According to r²SCAN+rVV10, CoCp(CO)2 adsorbed on bare α-quartz SiO2(0001), closed by siloxane bridges (associative (non-dissociative) adsorption at 0.70 nm⁻²) (remark: not checked against measurements) has an E$_{ads}$ (negative for stable adsorption) of -0.51 eV.
According to HSE06-D3(BJ)//r²SCAN+rVV10, the etch step (*Si)GeCl3 + H(g) → *Si• + GeHCl3(g) (H• breaking the last Ge-Si back bond, from the Ge side) on (111) surface of silicon with one H atop every top-layer Si atom (surface unit cell of 1.15 nm²) (remark: this method missed its lab check on barriers; its electronic state is in doubt; semilocal DFT tends to lower or remove radicals' barriers; the saddle covers only a later part of the step) has a forward activation energy, relative to the initial state (IS) of 0.05 eV and an overall activation energy with desorption included, taken as the largest climb from any state to a later one of 0.49 eV.